{"formula": "ordered Zn0.2Hg0.8Se0.2Te0.8", "sg": "P1", "xc": "vdW-DF-cx", "remark": "doubtful: it includes the strain energy of another functional's geometry", "alloy formation enthalpy from the I-4 parent compounds Zn5SeTe4 and Hg5SeTe4 [meV/atom]": -4.729}